Calculated properties

[TASK] RaTe (radium telluride), (110) film, t ≈ 13 Å, outermost Ra atoms replaced with Ba: E_vac − E_VBM = 3.93 eV
[DFT (PBEsol)] Pb2Sn4ZnHgSe8 (C2/m): E_f = -0.38 eV atom⁻¹
[HSE06+D3] In4Se3S (Pm), sheet, 1-layer slab: cleavage energy = 0.19 J m-2
[HSE12] (0 1 0)-oriented Ga3PAs2 surface (Cmc21), 10.2 Å thick layer (remark: doubtful: it includes the strain energy of another functional's geometry): E_surf = 0.61 J m-2
[DFT (r2SCAN)] Zr2SbO2 (Fmmm): N(E) within ~0.4 eV of EF = 0.277 states/eV per atom
[DFT (PBEsol)] (0 1 0)-oriented Sc4GaN5 surface (Immm), 8.9 Å thick layer: CBM depth below vacuum = 3.42 eV
[optB88-vdW] Ti6Ir7Al16 (Fm-3m): N(E) within ~0.4 eV of EF = 0.548 states/eV per atom
[DFT (PBEsol)] TiNb2C (Pmn21): computed energy gap = 0.00 eV
[hybrid DFT (HSE06)] (1 0 0)-oriented SrLa2S2F4 surface (I4/mmm), 6.0 Å thick layer: computed energy gap = 2.41 eV
[r2SCAN+D3(BJ)-ATM] (1 0 1)-oriented TiRu5Si4 surface (P4/mmm), 8.6 Å thick layer: N(E) within ~0.2 eV of EF = 0.438 states/eV per atom
[r2SCAN+D3(BJ)-ATM] V2WMoS8 (P-6m2), neutral Mo-on-vanadium antisite defect, 36-atom cell, μi = μi(pure element): defect formation enthalpy ΔHf = 0.52 eV
[DFT (r2SCAN)] (10-11)-oriented Pd3S2 surface (R32), 17.5 Å thick layer: WF = 4.89 eV